a-HfO2 functionalized with OH at 6.7 groups/nm², surface Hf atom (bonded to 6 O, and to F of the adsorbate; 3.3 Å below the adsorbate-free surface's top heavy atom) beside intact adsorbed CH2F2, at a coverage of 0.84/nm² by r²SCAN on r²SCAN+rVV10 geometries (remark: one small patch, and a learned potential made the glass) → ground-state QTAIM charge of Hf 2.62 e, QTAIM charge of Hf in the presence of the core hole, including the hole's charge 2.77 e